Relaxed structures from a DFT study of Ca on Zr's site next to F on O's site in ZrO2 (P21/c)

They can include metastable forms and reference structures, such as a clean host or a free molecule. Learned potentials proposed many of the starting structures, and made any amorphous part.

A periodic cell (CaFO95Zr47, charge -1), relaxed in HSE06:
144
Lattice="-4.2653 -10.3944 -5.2491 4.2653 -10.3944 5.2491 -11.1837 5.1972 5.2491" pbc="T T T"
Zr -3.368 -10.171 -3.733
O -4.949 -9.079 -2.718
O -4.491 -11.741 -2.467
O -4.483 -6.55 -2.514
O -2.611 -14.695 -1.833
O -7.767 -9.519 -1.837
O -2.603 -9.492 -1.84
O -2.62 -4.277 -1.837
Zr -6.05 -10.612 -1.521
Zr -6.073 -5.454 -1.546
Zr -3.805 -13.217 -1.08
Zr -8.968 -8.026 -1.099
Zr -3.813 -8.022 -1.099
O -2.089 -17.299 -0.791
O -7.248 -12.102 -0.803
O -2.119 -12.083 -0.781
O -12.4 -6.897 -0.789
O -7.251 -6.93 -0.802
O -2.114 -6.894 -0.79
O -5.38 -14.327 -0.122
O -0.244 -14.31 -0.118
O -10.533 -9.134 -0.12
O -5.391 -9.136 -0.115
O -0.223 -9.122 -0.126
O -5.405 -3.951 -0.133
O -10.507 -3.934 -0.119
O -0.256 -3.931 -0.113
O -0.135 -19.417 -0.013
O -4.93 -11.659 0.135
O -10.068 -6.467 0.123
O -4.925 -6.464 0.109
O -3.053 -13.889 0.799
O -8.202 -8.69 0.79
O -3.069 -8.689 0.788
O -13.267 -3.536 0.785
O -8.199 -3.478 0.803
O -3.057 -3.493 0.765
Zr -1.316 -17.99 1.085
Zr -6.5 -12.778 1.099
Zr -1.343 -12.766 1.089
Zr -11.651 -7.575 1.098
Zr -6.491 -7.58 1.096
Zr -1.346 -7.584 1.097
Zr -11.629 -2.378 1.106
Zr -6.503 -2.364 1.107
Zr -1.298 -2.415 1.164
Zr -4.257 -15.378 1.53
Zr 0.908 -15.364 1.514
Zr -9.404 -10.174 1.535
Zr -4.258 -10.179 1.532
Zr 0.925 -10.174 1.535
Zr -9.398 -4.979 1.524
Zr -4.241 -4.981 1.521
Zr 0.918 -4.986 1.52
Zr -4.241 0.218 1.518
O -2.55 -16.486 1.828
O -7.693 -11.291 1.834
O -2.556 -11.293 1.834
O -12.842 -6.105 1.847
O -7.679 -6.078 1.807
O -2.543 -6.092 1.835
O -7.694 -0.877 1.826
O -2.526 -0.904 1.797
O -5.814 -14.251 2.505
O -0.695 -14.279 2.505
O -5.828 -9.056 2.504
O -0.777 -9.062 2.481
O -10.971 -9.042 2.509
O -10.958 -3.861 2.51
O -5.81 -3.859 2.488
O -0.669 -3.867 2.513
O -5.822 1.336 2.505
O -0.229 -11.763 2.745
O -10.504 -6.519 2.742
O -5.354 -6.534 2.726
O -0.216 -6.53 2.743
O -5.37 -1.33 2.741
O -5.351 -16.932 2.755
O -10.504 -11.68 2.758
O -5.367 -11.726 2.754
O -10.512 -1.33 2.753
O -8.613 -14.696 3.419
O -3.5 -14.71 3.428
O -8.638 -9.497 3.406
O -3.514 -9.517 3.428
O 1.503 -9.478 3.377
O -8.635 -4.305 3.412
O -3.484 -4.301 3.403
O -8.652 0.909 3.413
Zr -6.929 -15.809 3.726
Zr -12.078 -10.61 3.733
Zr -6.931 -10.608 3.728
Zr -1.782 -10.598 3.711
Zr -12.078 -5.414 3.722
Zr -6.926 -5.418 3.711
Zr -1.788 -5.429 3.731
Zr -12.087 -0.218 3.725
Zr -6.945 -0.208 3.72
Zr 0.346 -13.278 4.136
Zr -9.836 -8.009 4.15
Zr 0.448 -8.022 4.141
Zr -4.693 -2.82 4.146
Zr -9.871 2.416 4.137
Zr -9.822 -13.207 4.157
Zr -4.688 -13.206 4.153
Zr -4.702 -8.012 4.15
Zr -9.833 -2.819 4.154
O -8.112 -6.923 4.411
O -2.984 -6.912 4.449
O -8.129 -1.695 4.445
F 2.109 -12.171 4.457
O -8.123 -12.081 4.473
O -2.971 -12.107 4.455
O -6.257 -9.134 5.129
O -1.12 -9.139 5.139
O -6.26 -3.93 5.104
O -5.799 -6.448 5.325
O -5.791 -11.656 5.376
O -0.641 -11.674 5.362
O -10.941 -11.618 5.366
O -10.976 -6.464 5.352
O -0.676 -6.449 5.381
O -10.954 -1.262 5.367
O -5.796 -1.262 5.367
O -10.955 3.859 5.456
O -9.075 -8.721 6.012
O -3.941 -8.677 6.044
O 1.219 -8.691 6.046
O -9.064 -3.486 6.032
O -3.921 -3.498 6.019
O -9.077 1.687 6.035
Zr -7.351 -2.372 6.348
Zr -2.228 -7.575 6.353
Zr -7.372 -7.546 6.352
Zr -5.149 -10.157 6.782
Zr -5.137 -4.989 6.779
O -8.634 -6.153 6.984
O -8.586 -11.302 7.097
O -3.386 -6.067 7.07
O -8.57 -0.895 7.085
O -6.593 -3.765 7.707
O -6.74 -9.077 7.762
O -6.127 -6.593 7.902
Ca -7.773 -5.316 8.952

A periodic cell (CaFO95Zr47, charge -1), relaxed in DD-r2SCAN (20.6% exact exchange):
144
Lattice="-4.2734 -10.3983 -5.2344 4.2734 -10.3983 5.2344 -11.1317 5.1992 5.2344" pbc="T T T"
Zr -3.374 -10.181 -3.723
O -4.952 -9.079 -2.705
O -4.479 -11.746 -2.468
O -4.47 -6.553 -2.513
O -2.628 -14.727 -1.804
O -7.769 -9.549 -1.81
O -2.62 -9.522 -1.813
O -2.633 -4.301 -1.813
Zr -6.036 -10.611 -1.517
Zr -6.059 -5.45 -1.54
Zr -3.799 -13.216 -1.077
Zr -8.946 -8.024 -1.096
Zr -3.807 -8.02 -1.097
O -2.066 -17.336 -0.814
O -7.209 -12.134 -0.824
O -2.096 -12.114 -0.801
O -7.212 -6.96 -0.823
O -12.346 -6.926 -0.808
O -2.092 -6.921 -0.809
O -5.372 -14.336 -0.115
O -0.249 -14.32 -0.111
O -10.509 -9.14 -0.112
O -5.382 -9.142 -0.108
O -0.229 -9.128 -0.119
O -5.395 -3.953 -0.125
O -10.484 -3.938 -0.113
O -0.261 -3.936 -0.107
O -0.142 -19.431 -0.01
O -4.906 -11.661 0.127
O -10.029 -6.467 0.116
O -4.903 -6.463 0.103
O -3.06 -13.868 0.82
O -8.192 -8.666 0.811
O -3.074 -8.665 0.808
O -13.244 -3.511 0.806
O -8.191 -3.453 0.823
O -3.06 -3.47 0.782
Zr -1.308 -18.002 1.083
Zr -6.474 -12.789 1.096
Zr -1.333 -12.777 1.086
Zr -11.61 -7.583 1.095
Zr -6.465 -7.588 1.094
Zr -1.335 -7.591 1.093
Zr -11.588 -2.385 1.102
Zr -6.477 -2.37 1.104
Zr -1.289 -2.418 1.158
Zr -4.239 -15.389 1.524
Zr 0.911 -15.377 1.51
Zr -9.371 -10.183 1.53
Zr -4.239 -10.188 1.527
Zr 0.928 -10.185 1.534
Zr -9.365 -4.987 1.52
Zr -4.223 -4.988 1.517
Zr 0.92 -4.993 1.516
Zr -4.224 0.213 1.513
O -2.514 -16.464 1.8
O -7.643 -11.269 1.805
O -2.521 -11.272 1.807
O -12.78 -6.082 1.82
O -7.63 -6.053 1.779
O -2.508 -6.069 1.808
O -7.644 -0.852 1.799
O -2.494 -0.879 1.768
O -5.794 -14.254 2.505
O -0.689 -14.282 2.505
O -5.807 -9.057 2.503
O -0.769 -9.06 2.481
O -10.936 -9.044 2.509
O -10.922 -3.861 2.509
O -5.79 -3.859 2.488
O -0.663 -3.865 2.513
O -5.802 1.338 2.505
O -5.317 -16.941 2.74
O -0.21 -11.772 2.73
O -10.455 -11.688 2.743
O -5.332 -11.734 2.739
O -10.455 -6.525 2.728
O -5.319 -6.539 2.712
O -0.194 -6.535 2.728
O -10.462 -1.334 2.739
O -5.334 -1.333 2.727
O -8.593 -14.727 3.431
O -3.495 -14.742 3.441
O -8.617 -9.527 3.418
O -3.506 -9.547 3.44
O 1.484 -9.527 3.402
O -8.615 -4.334 3.427
O -3.478 -4.328 3.415
O -8.629 0.883 3.425
Zr -6.893 -15.81 3.715
Zr -12.027 -10.61 3.722
Zr -6.895 -10.608 3.717
Zr -1.759 -10.597 3.702
Zr -12.026 -5.411 3.712
Zr -6.889 -5.415 3.702
Zr -1.764 -5.426 3.72
Zr -12.035 -0.213 3.714
Zr -6.907 -0.204 3.71
Zr 0.362 -13.276 4.125
Zr -9.782 -13.209 4.145
Zr -4.658 -13.206 4.141
Zr -9.791 -8.008 4.138
Zr -4.671 -8.011 4.138
Zr 0.464 -8.023 4.129
Zr -9.789 -2.816 4.143
Zr -4.664 -2.817 4.135
Zr -9.825 2.42 4.127
F 2.148 -12.208 4.418
O -8.062 -12.113 4.437
O -2.924 -12.138 4.42
O -8.051 -6.953 4.376
O -2.938 -6.94 4.414
O -8.068 -1.724 4.41
O -6.224 -9.14 5.12
O -1.105 -9.144 5.131
O -6.229 -3.935 5.097
O -0.61 -11.675 5.341
O -10.881 -11.623 5.344
O -10.914 -6.465 5.333
O -5.752 -6.449 5.306
O -10.893 -1.26 5.345
O -5.75 -1.261 5.346
O -5.744 -11.658 5.354
O -0.643 -6.451 5.358
O -10.895 3.861 5.43
O -9.041 -8.7 6.016
O -3.923 -8.655 6.048
O -9.035 -3.46 6.043
O -3.904 -3.474 6.024
O -9.044 1.712 6.041
O 1.218 -8.664 6.055
Zr -7.321 -7.556 6.333
Zr -2.195 -7.583 6.335
Zr -7.304 -2.379 6.332
Zr -5.106 -10.167 6.762
Zr -5.098 -4.996 6.762
O -8.558 -6.127 6.941
O -3.332 -6.045 7.029
O -8.498 -0.869 7.043
O -8.515 -11.282 7.056
O -6.695 -9.078 7.746
O -6.552 -3.766 7.692
O -6.074 -6.598 7.878
Ca -7.717 -5.321 8.932

A periodic cell (CaFO95Zr47, charge -1), relaxed in r2SCAN:
144
Lattice="-4.2817 -10.4501 -5.2588 4.2817 -10.4501 5.2588 -11.1779 5.2251 5.2588" pbc="T T T"
Zr -3.384 -10.228 -3.743
O -4.969 -9.124 -2.72
O -4.488 -11.805 -2.478
O -4.479 -6.587 -2.524
O -2.635 -14.804 -1.808
O -7.794 -9.599 -1.814
O -2.628 -9.573 -1.816
O -2.641 -4.326 -1.816
Zr -6.054 -10.669 -1.521
Zr -6.077 -5.482 -1.546
Zr -3.813 -13.287 -1.084
Zr -8.979 -8.069 -1.103
Zr -3.821 -8.065 -1.104
O -2.072 -17.424 -0.822
O -7.234 -12.197 -0.832
O -2.101 -12.178 -0.81
O -12.389 -6.964 -0.816
O -7.237 -6.997 -0.831
O -2.098 -6.959 -0.818
O -5.394 -14.408 -0.117
O -0.253 -14.392 -0.113
O -10.549 -9.186 -0.114
O -5.404 -9.188 -0.11
O -0.233 -9.175 -0.12
O -10.525 -3.959 -0.115
O -5.418 -3.974 -0.127
O -0.265 -3.955 -0.109
O -0.147 -19.529 -0.014
O -4.92 -11.718 0.129
O -10.061 -6.499 0.118
O -4.917 -6.495 0.105
O -3.072 -13.934 0.828
O -8.222 -8.707 0.819
O -3.086 -8.705 0.816
O -13.294 -3.525 0.815
O -8.221 -3.467 0.832
O -3.071 -3.485 0.79
Zr -1.311 -18.088 1.09
Zr -6.496 -12.848 1.103
Zr -1.337 -12.836 1.093
Zr -11.65 -7.616 1.103
Zr -6.488 -7.622 1.101
Zr -1.339 -7.625 1.1
Zr -11.629 -2.392 1.11
Zr -6.5 -2.377 1.111
Zr -1.293 -2.426 1.164
Zr -4.257 -15.461 1.53
Zr 0.91 -15.448 1.516
Zr -9.408 -10.229 1.535
Zr -4.257 -10.234 1.532
Zr 0.929 -10.231 1.539
Zr -9.403 -5.007 1.525
Zr -4.242 -5.008 1.522
Zr 0.92 -5.013 1.521
Zr -4.242 0.218 1.518
O -2.526 -16.544 1.804
O -7.673 -11.322 1.809
O -2.532 -11.324 1.81
O -12.827 -6.109 1.823
O -7.659 -6.081 1.783
O -2.519 -6.096 1.812
O -7.674 -0.853 1.803
O -2.505 -0.881 1.773
O -0.699 -14.353 2.515
O -5.821 -14.324 2.516
O -10.981 -9.089 2.519
O -5.834 -9.102 2.514
O -0.778 -9.104 2.492
O -10.968 -3.879 2.519
O -5.817 -3.877 2.499
O -0.672 -3.884 2.524
O -5.829 1.345 2.515
O -0.21 -11.831 2.743
O -10.492 -6.559 2.742
O -5.338 -6.572 2.726
O -0.195 -6.568 2.742
O -5.353 -1.341 2.741
O -5.336 -17.026 2.754
O -5.351 -11.793 2.753
O -10.492 -11.748 2.757
O -10.5 -1.341 2.753
O -8.652 -9.578 3.439
O 1.489 -9.576 3.42
O -8.65 -4.358 3.447
O -3.495 -4.353 3.436
O -8.665 0.884 3.446
O -8.63 -14.804 3.452
O -3.512 -14.818 3.462
O -3.522 -9.597 3.461
Zr -6.92 -15.894 3.735
Zr -12.073 -10.667 3.742
Zr -6.922 -10.666 3.737
Zr -1.767 -10.655 3.721
Zr -1.773 -5.458 3.74
Zr -12.072 -5.442 3.732
Zr -6.916 -5.447 3.72
Zr -12.081 -0.218 3.734
Zr -6.935 -0.21 3.729
Zr 0.355 -13.347 4.143
Zr 0.458 -8.068 4.146
Zr -9.868 2.428 4.144
Zr -9.824 -13.279 4.162
Zr -4.682 -13.277 4.158
Zr -9.833 -8.052 4.155
Zr -4.695 -8.056 4.155
Zr -9.832 -2.834 4.16
Zr -4.687 -2.835 4.152
F 2.15 -12.269 4.434
O -2.941 -12.201 4.436
O -8.085 -6.99 4.392
O -2.955 -6.977 4.431
O -8.103 -1.736 4.426
O -8.096 -12.177 4.454
O -6.257 -9.186 5.143
O -6.261 -3.956 5.12
O -1.119 -9.19 5.154
O -5.776 -6.481 5.332
O -10.923 -11.681 5.371
O -5.768 -11.715 5.38
O -0.616 -11.733 5.366
O -10.956 -6.497 5.359
O -0.649 -6.482 5.385
O -10.935 -1.265 5.371
O -5.774 -1.266 5.372
O -10.938 3.883 5.455
O -9.081 -8.739 6.05
O -3.945 -8.696 6.081
O 1.215 -8.706 6.086
O -9.075 -3.474 6.075
O -3.926 -3.489 6.058
O -9.083 1.724 6.074
Zr -7.353 -7.59 6.364
Zr -2.209 -7.616 6.367
Zr -7.336 -2.386 6.363
Zr -5.135 -10.213 6.792
Zr -5.127 -5.016 6.79
O -8.595 -6.153 6.97
O -8.554 -11.334 7.084
O -3.354 -6.073 7.057
O -8.538 -0.87 7.071
O -6.591 -3.787 7.728
O -6.732 -9.121 7.781
O -6.103 -6.631 7.917
Ca -7.752 -5.351 8.972
